DFT results

Si dangling bond (backed by three O) with B in place of the Si near the interface of nitrided SiO2 on Si(001), 5.9 Å into the amorphous SiO2 from interface 1 / HISS (remark: one site in one model; shallow levels aren't counted) / stable charge state throughout the Si band gap 0.00 e
HfO₂/Si(001) interface with a nearby oxygen vacancy, 2.7 Å into the amorphous HfO2 from interface 1, the upper (001) face of Si against HfO2 / HISS (remark: one site in one model; shallow levels aren't counted; a nearby site is lower; a lower state of another sort isn't counted; a lower structure may be missing) / stable charge state throughout the Si band gap 2 e
interstitial O near the interface of HfSiO4 on Si(001), 0.7 Å into the Si from interface 2, the lower (001) face of Si against HfSiO4, bonded to 2 Si at charge 0 / HISS (remark: one site in one model; shallow levels aren't counted) / stable charge state throughout the Si band gap 0.00 e
V_O near an interface of Hf₀.₅Zr₀.₅O₂/SiO₂/Si(001), 0.9 Å into the amorphous SiO2 from interface 2, the first interface of SiO2 with Hf0.5Zr0.5O2, at a site bonded to 1 Si + 1 Zr / TASK (remark: one site in one model; shallow levels aren't counted; includes a wider rearrangement of the stack) / stable charge state throughout the Si band gap 2 e